Calculated properties

[DFT (r2SCAN)] PuNi3-type YNi₃: ρ = 7.788 g/cm^3, ⟨d_NN⟩ = 2.530 Å, lattice parameter a = 4.931 Å, lattice parameter c = 24.15 Å, mean first-shell distance ⟨R⟩ for the Ni site = 2.457 Å [experiment: a = 4.973, c = 24.42 Å (PuNi3 type, powder)]
[DFT (r2SCAN)] VNiGe in P4/nmm: ρ = 7.817 g/cm^3, ⟨d_NN⟩ = 2.400 Å, lattice parameter a = 3.512 Å, lattice parameter c = 6.279 Å, mean distance d_avg of the 13 nearest atoms from the V site = 2.801 Å
[DFT (r2SCAN)] CsRbLaRuO₆ in F-43m: ρ = 5.766 g/cm^3, ⟨d_NN⟩ = 2.177 Å, lattice parameter a = 8.612 Å, mean distance d_avg of the 12 nearest atoms from the Rb site = 3.056 Å
[DFT (r2SCAN)] ordered SnS₀.₄Te₀.₆ in R-3m: ρ = 5.966 g/cm^3, ⟨d_NN⟩ = 3.032 Å, lattice parameter a = 4.355 Å, lattice parameter c = 52.90 Å, mean distance d_avg of the 6 nearest atoms from the Sn site = 3.075 Å
[DFT (r2SCAN)] NiCuAl₂ intermetallic in Cmme: ρ = 5.877 g/cm^3, ⟨d_NN⟩ = 2.503 Å, lattice parameter a = 5.206 Å, cell parameter along the b axis = 7.517 Å, lattice parameter c = 5.088 Å, mean distance d_avg of the 14 nearest atoms from the Ni site = 2.722 Å
[DFT (r2SCAN)] Ag₂Ga₃Sn intermetallic in C2/m: ρ = 7.876 g/cm^3, ⟨d_NN⟩ = 2.866 Å, lattice parameter a = 9.812 Å, cell parameter along the b axis = 4.228 Å, lattice parameter c = 5.778 Å, conventional unit-cell parameter β = 107.0 degrees
[DFT (PBEsol)] Co₂OS in Pmmn: ρ = 6.810 g/cm^3, ⟨d_NN⟩ = 1.975 Å, lattice parameter a = 2.986 Å, cell parameter along the b axis = 3.901 Å, lattice parameter c = 6.948 Å, mean first-shell distance ⟨R⟩ for the Co site = 1.978 Å
[DFT (r2SCAN)] RhPb₂ intermetallic in Fddd: ρ = 12.68 g/cm^3, ⟨d_NN⟩ = 2.837 Å, lattice parameter a = 5.614 Å, cell parameter along the b axis = 10.52 Å, lattice parameter c = 18.36 Å, mean distance d_avg of the 4 nearest atoms from the Pb site = 2.916 Å
[hybrid DFT (HSE06)] zinc blende BeS in F-43m, -2% equibiaxial strain in (001): ρ = 2.451 g/cm^3, ⟨d_NN⟩ = 2.083 Å, shortest S–X distance (X in the first shell) = 2.083 Å, longest S bond length in the first coordination shell = 2.083 Å, strain perpendicular to the (001) plane = 1.512 % [experiment: unstrained BeS (cubic, F-43m): density = 2.36 g/cm³ (298 K)]
[hybrid DFT (HSE06)] Zr4Rh4Sb3As in P-43m: ρ = 8.425 g/cm^3, ⟨d_NN⟩ = 2.679 Å, lattice parameter a = 6.213 Å, mean distance d_avg of the 4 nearest atoms from the Zr site = 2.690 Å
[DFT (r2SCAN)] yttrium iridium iron boride (YIrFeB₂) in I-4m2: ρ = 8.939 g/cm^3, ⟨d_NN⟩ = 2.255 Å, lattice parameter a = 3.760 Å, lattice parameter c = 9.426 Å, mean distance d_avg of the 16 nearest atoms from the Y site = 3.034 Å
[DFT (r2SCAN)] magnesium antimonide (MgSb₂) in Cmce: ρ = 5.191 g/cm^3, ⟨d_NN⟩ = 2.876 Å, lattice parameter a = 8.793 Å, cell parameter along the b axis = 9.204 Å, lattice parameter c = 12.70 Å, mean distance d_avg of the 2 nearest atoms from the Sb site = 2.835 Å